Computed values

r2SCAN+rVV10 run on NaAgZrTe3 (P2_1/m) finished: me* = 0.51 mₑ